Computed values

MACE-MPA-0 (machine-learned potential) gives Co₂Ni₃Cu₂Al₇ [Amm2, #38] a bulk modulus B of 165 GPa. DFT (PBEsol) predicts that IrGa₂O₆ [Pnnm, #58] (uniaxial strain ∥ [100]: +2%, transverse dimensions constant) has a density of electronic states g(E) within roughly 0.4 eV on either side of the Fermi level of 0.501 states/eV per atom, an E_strained − E_unstrained of 1.293 meV per atom and an applied uniaxial stress (σ > 0 for tension) of 2.390 GPa. DFT (PBEsol) gives HfTa₂Zn₃ [P4/mmm, #123] (remark: doubtful: the cell is unstable against strain in DFT) a C11 of 139.5 GPa, a C12 of 189.0 GPa, a C13 of 122.1 GPa, a C33 of 233.2 GPa and a C44 of 80.22 GPa. GW (G0W0@PBE) predicts that Sc₆TeO₁₂ [R3̄, #148] (under an applied pressure of 12 GPa) has a calculated E_gap of 6.2 eV. BEEF-vdW gives Pd₈SbP₂ [C2/m, #12] (biaxial ε_∥ = +0.75%, (100) plane) a calculated E_gap of 0.0 eV. PET-OMat-S (machine-learned potential) gives NbCo₄Ti₅ [P4/mmm, #123] a bulk modulus B of 149 GPa. GLLB-SC predicts that Ga₅Al₃Te₃Se₅ [P3m1, #156] has an orientationally averaged effective hole mass (harmonic average) of 0.294 m_0. DFT (r2SCAN) gives CaTiPb₂O₆ [F4̄3m, #216] (lattice parameters set to CaZrPb₂O₆ values) an absorption edge at α = 10 μm⁻¹ of 2.855 eV, a reflectance R at λ = 589 nm of 22.25 %, a refractive index n (λ = 589 nm) of 2.786, an imaginary part of the refractive index at 589 nm of 0.002, a refractive index n (λ = 193 nm) of 1.946 and an imaginary part of the refractive index at 193 nm of 1.605. PET-OMat-S (machine-learned potential) gives Mn₂CuIn [F4̄3m, #216] a volume per atom of 15 Å³ per atom. EAM (force field) predicts that Pt₃Cu₅ [I4̄m2, #119] has a C44 of 78.26 GPa, a Poisson's ratio (Voigt–Reuss–Hill average) of 0.371, a polycrystalline longitudinal sound velocity of 3.862 km/s, a transverse wave speed c_T in a polycrystalline solid of 1.747 km/s and an elastic-constant Debye temperature T_D of 254.0 K. hybrid DFT (HSE06) gives Y2TaNbN4O2 [Pm] (remark: doubtful) a m_e* of 1.08 m_0. DFT (r2SCAN) gives TaNbN2 [Pmma] a volume per atom of 11 Å³ per atom. r2SCAN+rVV10 predicts that SbPbF₇ [P1̄, #2] has a m_e* of 1.08 m_0. hybrid DFT (HSE06) predicts that RaCrS₂ [P4/nmm, #129] has a max. atomic spin moment m_s of 3.443 μ_B. AM05 predicts that Ru₄Co₂PtNi [Amm2, #38] has a magnetic moment of 0.4 μB/atom. DFT (r2SCAN) gives MgGa2SnN4 [Pmm2] a m_e* of 0.15 m_0.